Calculated properties

Crystal  Space group  Case  Functional  Phonon frequency below which 50% of the heat is carried for a grain size of 100 nm [cm⁻¹]  Phonon frequency below which 90% of the heat is carried for a grain size of 100 nm [cm⁻¹]
Sc3CrO6  R-3  calculated at 600 K  r2SCAN+U  121  272
CsAgNpS3  Cmcm  calculated at 300 K  r2SCAN+rVV10  50  108
SrAu2S4  I41/a  calculated at 300 K  r²SCAN  44  100
V2Fe3Ge2  R3m  calculated at 600 K  r²SCAN  125  267
perovskite SrIrO3  -  calculated at 300 K  r²SCAN  72  216
CsPt2Se3  R-3m  calculated at 600 K  r2SCAN+rVV10  49  145
CuCrHfS4  Imma  calculated at 600 K  r²SCAN  50  181
Ba3TiSn2O9  P-3m1  calculated at 600 K  r²SCAN  81  268
Sr3Ga2Sb4  C2/c  calculated at 600 K  r2SCAN+rVV10  34  100
AgZn2BO4  I-42m  calculated at 600 K  r²SCAN  72  214
ordered CdSn0.5Si0.5As2  I-4  calculated at 600 K  r2SCAN+rVV10  40  102
CaSnWO6  P-31c  at 600 K  r²SCAN  61  225
tau-MnAl  P4/mmm  calculated at 600 K  r²SCAN  159  275
PrAlO3  R-3c  at 600 K  r²SCAN  267  544
RbHf2Br9  P2/c  calculated at 300 K  r2SCAN+rVV10  19  168
BaMgSnSb2  Cmc21  calculated at 300 K  r2SCAN+rVV10  37  83
YbIn2Se4  Cccm  calculated at 300 K  r2SCAN+rVV10  33  140
Ba2TaWO6  Fm-3m  calculated at 300 K  r2SCAN+U  126  297
Ba2Pt3O8  R-3m  calculated at 600 K  r²SCAN  75  223
Ga4Cr2O9  P-3c1  calculated at 300 K  r2SCAN+U  104  233
calcium ferrite-type MgAl2O4  -  calculated at 600 K  r²SCAN  205  479
Ba3CeZrS6  R-3c  calculated at 300 K  r2SCAN+rVV10  49  135
scheelite LiLuF4  -  calculated at 300 K  r²SCAN  61  301
MnTa2O6  P42/mnm  calculated at 600 K  r2SCAN+U  85  298
Rb2PtTe2  Immm  at 300 K  r2SCAN+rVV10  37  79
Y2Se2S  Immm  calculated at 600 K  r2SCAN+rVV10  68  146
Mg2Co3O8  P-1  calculated at 300 K  r2SCAN+U  129  258
NaBa3RuO6  R-3c  calculated at 300 K  r²SCAN  61  167
Sr3MnTi2O9  P-3m1  calculated at 300 K  r2SCAN+U  172  385
CaMg2N2  P-3m1  calculated at 600 K  r²SCAN  162  407
Nb2O5  P21/m  at 300 K  r2SCAN+rVV10  100  355
PbMgO3  R3c  calculated at 600 K  r²SCAN  71  256